Within ωB97X-D3(BJ), the gas-phase protonolysis TS for Ti(CH$_3$)Cl$_3$ + HCOOH → Ti(HCOO)Cl$_3$ + CH$_4$ (via the spin-singlet route) is found to have a d(H–C) of the forming bond of 1.44 Å and a Mayer bond order of the forming H-C bond of 0.37. Within HSE06 on r²SCAN geometries, InGaZnO$_4$ (space group R3m) doped with 1.4×10²¹ cm⁻³ W on 11.1% of the Zn sites (periodically doped crystal, Ga and Zn segregated by layer, neutral dopants in a C$_s$ configuration, cell held at the pristine r2SCAN size and shape, no spin-orbit interaction) (remark: not checked against measurements; unreliable, as the coarse k-mesh may polarize the carriers falsely) is found to have a valence band edge spin splitting (minority minus majority) of 0.004 eV and a CBM exchange splitting ΔE$_{ex}$ (minority − majority) of 0.033 eV. the aqueous cleavage of the Si-Si bond of SiH3-SiH3 (a cluster model of silicon) by HF (2 further explicit waters, etchant at 1 mol/L, associative path) was studied in DLPNO-CCSD(T)/CBS//B3LYP-D4 plus ωB97M-V/SMD solvation (remark: this method missed its lab check), where its free energy of activation ΔG$_{act}$ (25 °C, max. rise from reactants or any prior minimum) equals 131.4 kJ mol⁻¹ and its log10 k (Eyring, per bond, k in s⁻¹, 25 °C, 1 M etchant) equals -10.2. Within r²SCAN on r²SCAN+rVV10 geometries, reacted HfCl4 (split into Cl3Hf (on O and Y) and Cl (on Y)) on bare bixbyite Y2O3(111) (coverage 0.52 per nm²) (remark: other products may be lower) is found to have a ΔE$_{vac}$ relative to the adsorbate-free surface of 1.30 eV. Within HSE06 on r²SCAN geometries, an O atom (bonded to 1 In, 2 Ga and 1 Zn; 3.53 Å from the defect) at an O vacancy (charge 0; the missing O was bonded to 1 In, 1 Ga and 2 Zn; nearest metals Zn at 1.6 Å, Zn at 1.6 Å, In at 2.0 Å, Ga at 2.3 Å and Zn at 3.3 Å) in amorphous In-Ga-Zn oxide (In:Ga:Zn = 2:1:3) (remark: such values missed their lab check; a learned potential made the glass; the sign means little, as η is near 1) is found to have a ¹⁷O quadrupole coupling constant (C_Q) of 2.27 MHz. Within r2SCAN meta-GGA, interstitial H in amorphous InGaZnO4 of low density (4.75 g/cm³) (remark: a learned potential made the glass; the activation energy is too high, to judge by measurements) is found to have a std. dev. over samples of the long-range hopping barrier from the deepest site, charge +1 of 0.22 eV. The Pb$_{\mathrm{Al}}$ defect in sapphire (aluminum oxide) (charge 0, spin 1/2, about C3 symmetry, nucleus: Pb with 6 O at 2.10 to 2.33 Å, part of the defect and with the most spin) was studied in r²SCAN on HSE06 geometries, where its site spin magnetisation (Voronoi-cell integration) equals 0.326 electrons. Within HSE06 hybrid DFT, a silicon vacancy close to the interface between a SiO$_2$ overlayer and 4H-SiC(11-20) (distance to interface 1: 2.3 Å, within 4H-SiC, site coordination: 4 C) (remark: one site in one model; the defect moves or rebonds away from this site; a broken-symmetry spin state; this method missed its lab check) is found to have an optical transition level for charge 0 → -1 above E$_V$ of 4H-SiC of 2.99 eV, a reorganization energy in the final charge state, q = 0 → -1 of 0.53 eV, an optical transition level for charge -1 → 0 above E$_V$ of 4H-SiC of 1.91 eV, a reorganization energy in the final charge state, q = -1 → 0 of 0.54 eV and a ΔQ = (Σ m$_i$ ΔR_i²)^½ between charge states 0 and -1 of 2.0 amu^½ Å. The step along the [-12-10] direction, of the type produced by an offcut toward (0001), on the (10-11)-oriented surface of hexagonal cobalt [P6$_3$/mmc] (one-layer step derived from non-reconstructed vicinal (30-34), 14.5 Å terraces capped by a narrowly spaced plane pair, energetically preferred edge termination at the PBEsol level, its lowest-coordination site being Co with 7 nearest neighbors) was studied in LDA on rescaled PBEsol geometries (remark: the same calculation in r2SCAN+rVV10 missed its lab check; depends on the convention for the terraces' area, here their perpendicular projection), where its step formation energy E$_{step}$ per unit cell along the step equals 289 meV and its step line energy equals 119.1 meV/Å. Within HSE06 on r²SCAN geometries, an In atom (bonded to 6 O; 2.95 Å from the defect) at interstitial H (charge +1; as a hydroxyl; nearest metals Zn at 2.4 Å, Zn at 2.4 Å, Zn at 2.6 Å, In at 2.6 Å and In at 2.9 Å) in amorphous In-Zn-O with In:Zn = 1:3 (remark: such values missed their lab check, which had only other elements; a learned potential made the glass) is found to have a ¹¹⁵In C_Q of 305 MHz. a (001)-oriented ferroelectric PbZr$_{0.5}$Ti$_{0.5}$O$_3$ film (P4mm) sandwiched between short-circuited TiN(001) electrodes (17 cation planes thick, ending in (Zr,Ti)O2, ordered alloy, rock-salt TiN strained to fit the film, abrupt single-domain model, planes counted from the interface that the polarization points away from) was studied in r²SCAN+rVV10 (remark: not checked against measurements; the electrode is strained by up to 5.5%), where its polar cation–anion offset (out of plane, cation plane no. 1) equals 0.38 Å, its polar cation–anion offset (out of plane, cation plane no. 2) equals 0.44 Å, its polar cation–anion offset (out of plane, cation plane no. 3) equals 0.35 Å, its polar cation–anion offset (out of plane, cation plane no. 4) equals 0.46 Å, its polar cation–anion offset (out of plane, cation plane no. 5) equals 0.34 Å and its polar cation–anion offset (out of plane, cation plane no. 6) equals 0.45 Å. Within r²SCAN on HSE06 geometries, the (Si$_{\mathrm{As}}$ + O$_{\mathrm{As}}$) complex in zinc blende gallium arsenide (charge -1, spin 1/2, about C1 symmetry, nucleus: As with 4 Ga at 2.44 to 2.47 Å, 2.47 Å from the atom with the most spin) (remark: this charge is never the stable one) is found to have a site spin magnetisation (Voronoi-cell integration) of 0.053 electrons. migration of niobium in the plane of the coincidence interface between Rh(111) and the Ti-terminated (111) face of TiN (surface cell ratio 16:13, misorientation 13.9°, ε1 = -0.4% and ε2 = -0.4% in TiN) was studied in RPBE (remark: the same calculation in r2SCAN missed its lab check; an idealized interface), where its relative energy of substitutional Nb, referenced to the most stable Nb state there equals 0.00 eV. the reactant complex of the gas-phase abstraction SiH(N(CH3)2)3 + Br → Si(N(CH3)2)3 + HBr (multiplicity = 2) was studied in PW6B95-D3(BJ)//ωB97X-D3(BJ) (remark: not checked against measurements), where its 298 K enthalpy referenced to the isolated reactants equals -64.4 kJ mol⁻¹. Within ωB97M-V//r²SCAN+rVV10, the reaction Mg* + F* + iPrOH(g) → Mg(OiPr)* + HF(g) at a top Mg atom (originally bonded to 5 F) on MgF$_2$ (110) (1.58 nm² surface cell) (remark: not checked against measurements) is found to have a reaction energy of the ligand's uptake of 0.29 eV. Within HSE06 hybrid DFT, the Sb$_{\mathrm{La}}$ defect in hexagonal lanthana [P-3m1] (charge +1, spin 1/2, about C3v symmetry, nucleus: O with 1 Sb at 1.99 Å and 3 La at 2.53 to 2.66 Å, 1.99 Å from the atom with the most spin, mean of 3 alike) (remark: this charge is never the stable one) is found to have a smallest-magnitude principal value of the ¹⁷O hyperfine tensor of -31.6 MHz, an intermediate-magnitude principal value of the ¹⁷O hyperfine tensor of -32.2 MHz, a ¹⁷O HFC principal value A$_{ii}$ (greatest in magnitude) of -111 MHz and a core contribution to the ¹⁷O Fermi contact term of 22.0 MHz. An O atom (in C5H15N2O3Sn; bonded to 2 O) of the adsorbed product of the step O-SnMe(NMe2)2* + O3 → O-Sn(NMe2)2(OOOMe)* (earlier: SnMe(NMe2)3 binds at O-H and loses NMe2 as HNMe2) on α-cristobalite SiO2(101) with 4.9 single silanols per nm² (coverage 0.61 per nm²) was studied in HSE06 ΔSCF on r²SCAN+rVV10 geometries (remark: its lab check passed, but had no case like this; the product may have lower forms; less sure, as electrons probably drifted into a level that the hole pulls down), where its O 1s BE (vs. E$_{vac}$ of the adsorbate-free surface, one-point calibration to experiment) equals 540.76 eV and its O 1s core-level shift with respect to the substrate line equals 2.81 eV. Within PBEsol on r²SCAN geometries, Na diffusing by the vacancy mechanism in cubic aluminum [Fm-3m] (substitutional on the Al site, paired with V_Al) (remark: not checked against measurements) is found to have an activation energy for migration in three dimensions of 0.60 eV, an E$_{saddle}$,max (solute hops) − E$_{min}$ (solute–vacancy pair) of 0.21 eV and a solute–vacancy binding energy (positive = attractive) of 0.08 eV. Ga/V co-substituted ZrO$_2$ (monoclinic, P21/c) with cation fractions of 3.12% and 3.12%, respectively (stress-free, Zr$_{30}$GaVO$_{64}$ SQS supercell, one configuration) was studied in HSE06 hybrid DFT (remark: not checked against measurements), where its pseudocubic lattice parameter, shortest axis equals 5.138 Å, its intermediate axis length of the pseudocubic unit cell equals 5.153 Å and its longest pseudocubic lattice parameter equals 5.346 Å. Within r²SCAN+rVV10, a 2-atom Fe cluster on bare ZrN(100) (lowest flat-lying form) is found to have a minimum Fe–Fe distance within the cluster of 2.27 Å, a shortest bond length to surface N of 1.88 Å, a net atomic charge summed over the cluster, Bader method of -0.21 e, a net Hirshfeld spin moment of the cluster of 6.0 Bohr magnetons and a cluster–substrate binding energy excluding the relaxation of the detached cluster (positive = bound) of 4.58 eV. 4H-SiC:Al (P63mc, 0.781% of C sites, [Al] = 3.8×10²⁰ cm⁻³) (r2SCAN cell dimensions of the dopant-free crystal, periodic neutral dopants, k site 4-fold coordinated by Si, local point group 3m, spin-orbit effects excluded) was studied in r2SCAN meta-GGA (remark: not checked against measurements; another form is close in energy, and other methods may prefer it), where its theoretical mean energy of the minority-spin in-gap impurity band above the valence band maximum equals 1.19 eV, its theoretical lower edge of the minority-spin impurity band in the gap relative to the VBM equals 0.96 eV, its theoretical in-gap impurity band (IB) upper edge for minority spin (VBM = 0) equals 1.49 eV, its occupied fraction of the minority-spin impurity band in the gap equals 67 %, its Al contribution to the minority-spin impurity band in the band gap equals 20 % and its weight of the minority-spin in-gap impurity band on the neighbors of Al equals 31 %. Within binary-encounter-Bethe (BEB) theory on Hartree-Fock orbitals with an ωB97M-V threshold, gaseous GeF4(OMe2) (name: (dimethyl ether)tetrafluorogermanium) (remark: this method missed its lab check) is found to have a peak total electron-impact ionisation cross-section of 12.4 Å². Within r²SCAN molecular dynamics, one impact of a neutral 25 eV Ne atom on adsorbate-free W(110) (at normal incidence, aiming point 0.1 Å from the highest W atom, line of incidence 0.10 Å from surface W and 1.48 Å from W at a depth of 2.1 Å, substrate at 0 K, depths relative to the highest substrate atom, positive into the substrate) (remark: one trajectory, not a mean) is found to have a projectile's kinetic energy 27.3 fs into the simulation of 16.76 eV, a projectile's kinetic energy 32.4 fs into the simulation of 17.28 eV and a projectile's kinetic energy 37.4 fs into the simulation of 17.35 eV. the reaction Ni(Cp)* → Ni(cyclo[CCHCHCHCH])* + H* on Ni(111) was studied in harmonic transition-state theory on RPBE//rev-vdW-DF2 (remark: an adsorbate's ring lies on the surface, and has nearly left its metal; the barrier may be too low, as DFT didn't follow the whole path), where its log10 of the site-normalized backward rate constant in s⁻¹ at unit coverages, 300 °C equals 8.4. Within r²SCAN on r²SCAN+rVV10 geometries, an isolated slab of 6 cation layers cleaved from bulk rutile TiO$_2$ (P42/mnm) along the (110) plane ((2×1) surface supercell, unpassivated, 1 La_Ti + 1 F_O per 38 Å², dopants in the subsurface (second) cation layer) (remark: not checked against measurements) is found to have a solution energy (taking up hexagonal La2O3 and HF and giving off rutile TiO2 and H2O) of 0.568 eV per La and a vacuum-level offset of the doped film minus that of the undoped film (dopant-side face relative to the opposite face) of 0.45 eV. Be on Ga's site next to Fe on Ga's site in β-Ga2O3 [C2/m] (charge 0, at a 6-fold site of Ga and a 4-fold site of Ga, C1 symmetry, local vibrational mode: the 2nd highest of 2) was studied in RPBE at r²SCAN's lattice (remark: its lab check passed, but had no case like this; may lie within the host's longitudinal optical band), where its harmonic vibrational frequency equals 791 cm⁻¹. CH$_3$CH(CH$_3$)OH* on Ir(111) bearing 2.5 pre-adsorbed N,N′-dimethylacetamidinate (Me-amd) ligands per nm² (1.61 nm² cell, Me-amd: N,N'-dimethylacetamidinate) was studied in rev-vdW-DF2, where its net Bader charge of the adsorbate equals -0.08 e, its adsorption-induced work function change equals 0.20 eV and its harmonic ν$_{max}$ of the adsorbate equals 3295 cm⁻¹. Within ωB97M-V//ωB97X-D3(BJ), the electron-induced dipolar dissociation of gaseous La(NCO)$_3$ into La(NCO)$_2$⁺ and NCO⁻ (remark: not checked against measurements) is found to have a thermodynamic energy threshold E$_{thr}$ at 0 K of 7.45 eV. Within HSE06 hybrid DFT, As on O's site in monoclinic ZrO2 [P21/c] (on the O site with 4 Zr neighbours at a mean 2.21 Å, net spin 0 μB at charge +3 and 1 μB at charge +2, in a metastable form at charge +2) (remark: it has rearranged away from the named sites; one charge is never the lowest (negative U)) is found to have a transition level ε(+2/+3) measured from the VBM of 4.42 eV and a transition level ε(+2/+3) measured down from the CBM of 0.87 eV. The C$_{\mathrm{Al}}$ defect in w-aluminum nitride (M$_{tot}$ = 1 μ_B at q = -2, M$_{tot}$ = 0 μ_B at q = -3, metastable state at q = -3) was studied in HISS (remark: it has rearranged away from the named sites; one charge is never the lowest (negative U); such values missed their lab check), where its energy released on relaxing charge state -2 from the equilibrium geometry of charge state -3 to its own equals 1.38 eV and its energy released on relaxing charge state -3 from the equilibrium geometry of charge state -2 to its own equals 2.15 eV. S-doped GaAlAs$_2$ (P-4m2, 1.4×10²¹ cm⁻³, 6.25% of As sites substituted) (ordered alloy, neutral dopants in a periodic supercell, undoped r2SCAN lattice parameters, without SOC) was studied in r2SCAN meta-GGA (remark: the same calculation in HSE06 missed its lab check), where its cc component of the optical mass tensor for undoped host bands rigidly filled to the same electron density equals 0.409 m_0 and its optical effective mass normal to c of the undoped host at the same electron density in the rigid-band approximation equals 0.348 m_0. Within r²SCAN+rVV10, the reaction HI(g) → I(surface) + 1/2 H2(g) on rearranged form of bare C54-TiSi$_2$(001), after adsorbing 7.7 I per nm² (1.57 nm² surface cell) (remark: not checked against measurements; a rebuilt layer, which a real surface needn't reach) is found to have a mean differential reaction energy over the range from zero to this coverage of -1.57 eV.